Computed values

compound; space group; functional; valence-band separation Ev1 − Ev2 [eV]
Ag2Cl2F2Hg; C2/m, monoclinic; r²SCAN; 0.06
O6PbSr5; C2/m, monoclinic; r²SCAN; 0.96
HNaP; P1, triclinic; r²SCAN; 0.29
GaOPS3; P1, triclinic; r²SCAN; 0.30
C32H32Br2N4Pd; P-1; r²SCAN+rVV10; 0.17
Cs3KCu2P2; Pm; r²SCAN+rVV10; 0.59
FNRa2; R-3m, rhombohedral; r²SCAN+rVV10; 0.17
As2K2Zr; Ibam, orthorhombic; r²SCAN+rVV10; 0.52
F8O5Y6; C222, orthorhombic; r²SCAN; 0.17
BiCa4OSb; I4mm, tetragonal; r²SCAN+rVV10; 0.00
Cd2Cs2F7Rb; I4/mmm, tetragonal; r²SCAN; 0.00
PbS4ThTl2; P2/m, monoclinic; r²SCAN+rVV10; 0.93
Mg6O8Ti; Fm-3m, cubic; r²SCAN; 0.00
Al2SeTe2; Imm2, orthorhombic; r²SCAN+rVV10; 0.33
K2Zn(H2P2O7)2·2H2O; P-1, triclinic; r²SCAN; 0.04
RbK2PaS4; P2/m; r²SCAN+rVV10; 0.35
B2F8NaRb; R-3m, rhombohedral; r²SCAN; 0.00
K3Bi2ScTe6; C2/m; r²SCAN+rVV10; 0.12
HgPdTeO6; P-31c; r²SCAN; 0.00
Cs2GaKP2; Ibam, orthorhombic; r²SCAN+rVV10; 0.06
Ga2Te2S; Cc; r²SCAN+rVV10; 0.51
AgLaSe2; R-3m, rhombohedral; r²SCAN+rVV10; 0.18
HoAgZrS4; Imma; r²SCAN; 0.08
Rb6BaCl8; Fm-3m; r²SCAN+rVV10; 0.00